Crystal & Space group & Case & Theory & Remark & Result & expt. \\
\hline
delafossite AgScO2 & R-3m & - & HSE06 & - & atomic volume 13.8 Å3/atom & - \\
monoclinic Ti2NbB6 & C2/m & - & phonons alone in r2SCAN, at 300 K & - & electronic mean free path ℓ at T = 300 K from r²SCAN, with any spin–orbit coupling correction included 19.2 nm; phonon-limited electrical resistivity at 300 K (r2SCAN, including any spin-orbit correction) 6.21 μΩ·cm & - \\
rhombohedral Ir3B2(01-12) surface & R-3c & - & r²SCAN & - & surface energy γ 1.97 J/m^2 & - \\
trigonal Mg5Ge4Te9 & P-3m1 & - & HSEsol & - & formation energy per atom -0.54 eV/atom & - \\
tetragonal KSrLa3Te10 & I4mm & - & rev-vdW-DF2 & - & atomic volume 33.1 Å3/atom & - \\
HfTaN3 & Pnma & - & HSE06+D3 & - & theoretical electronic band gap 0.00 eV & - \\
orthorhombic CsKPdP2(130) surface & Cmcm & - & r2SCAN+rVV10 & - & surface energy γ 0.41 J/m^2 & - \\
tetragonal KBeBAs2 & I-4m2 & - & r2SCAN+rVV10 & - & magnetization M 0.00 Bohr magnetons per atom & - \\
Li2MgSiTe4 & I-4 & (100) surface & r²SCAN & - & valence band maximum below the vacuum level 5.67 eV & - \\
cubic Ga4V2O11 & P213 & - & r²SCAN & - & atomic volume 14.3 Å3/atom & - \\
tetragonal YW4C4(231) surface & I4/m & - & r²SCAN & - & surface energy γ 2.32 J/m^2 & - \\
β-SiC & - & carriers: holes, per-atom: 0.1 & r²SCAN & - & r2SCAN-calculated critical temperature for superconductivity at a hole doping level of 0.1 per atom 1.6 K; r2SCAN-based critical temperature for superconductivity in anisotropic theory under p-type doping of 0.1 holes per atom 1.6 K; EPC constant λ at a p-type doping level of 0.1 holes/atom (r2SCAN) 0.37; r2SCAN logarithmically averaged phonon energy ħω_log at a doping of 0.1 holes per atom 58.8 meV & SiC (3C, F-43m): superconducting temperature = 1.4 K (heavily boron-doped bulk, effective B concentration above 1e21 cm-3, approximate) \\
Mo6OsGe & Pm-3 & - & r²SCAN & - & formation energy per atom -0.05 eV/atom & - \\
CdZnGe2AsP3 & P1 & (21-1) surface & r²SCAN & may be polar & surface energy γ 0.80 J/m^2 & - \\
orthorhombic RbBa3O2(010) surface & Cmcm & - & r²SCAN & - & surface energy γ 0.11 J/m^2 & - \\
tetragonal CaSn4Te5 & P4/mmm & - & r2SCAN+rVV10 & - & magnetization M 0.00 Bohr magnetons per atom & - \\
tetragonal Tl4SnTe3 & I4/mcm & temperature: 600, bands: hse06, doping: 21 & Boltzmann transport at a constant relaxation time (r2SCAN's bands fitted to HSE06's, with spin-orbit coupling) & - & maximum n-type power factor at 600 K (τ = 10 fs) 28.2 μW/(cm K²); peak thermoelectric power factor (PF) for electrons along the most favorable axis at 600 K with a constant relaxation time of 10 fs 34.3 μW/(cm K²); best-to-worst-axis S²σ ratio at 600 K, at the electron concentration that maximises the best-axis S²σ 1.9; CRTA Seebeck coefficient α at a p-type doping level of 10²¹ cm⁻³ and 600 K 71 μV/K; hole conductivity effective mass at p = 10²¹ cm⁻³ and 600 K 0.54 m_0; complexity factor Nv*K* for p-type doping of 10²¹ carriers/cm³ at 600 K 3.4 & - \\
MgNiP2O7 & C2 & - & r2SCAN+U & - & maximum atomic magnetic moment μ_max 1.72 μ_B; Js 0.00 T; ferromagnetic stabilization energy relative to the lowest competing magnetic order -1 meV per magnetic atom & - \\
tetragonal Ru5Si3 & P4/mmm & - & r²SCAN & - & mass density 9.62 g/cm^3; energy above the convex hull of competing phases 51 meV/atom; atomisation energy per atom 6.13 eV/atom; N(EF) 0.69 per eV per atom & - \\
rhombohedral Sc5Hf3N8 & R-3m & - & r²SCAN & - & mass density 7.92 g/cm^3; energy above the convex hull of competing phases -7 meV/atom; atomisation energy per atom 7.00 eV/atom; N(EF) 0.20 per eV per atom & - \\
trigonal AlSnPO6 & P312 & temperature: 300, grain: 20 & r²SCAN & - & κph ∥ c (300 K, BTE, r2SCAN) 29.59 W/(m·K) & - \\
tetragonal ZrSnO4 & I41md & - & r²SCAN & - & mass density 6.06 g/cm^3; energy above the convex hull of competing phases 66 meV/atom; atomisation energy per atom 6.12 eV/atom & - \\
Cd2SbAs & Pca21 & - & strained cells' levels (r2SCAN, without spin-orbit coupling) & - & electron deformation potential 3.1 eV & - \\
tetragonal CuInGe2N4 & I-4 & - & r2SCAN+rVV10 & - & bulk modulus B 181 GPa & - \\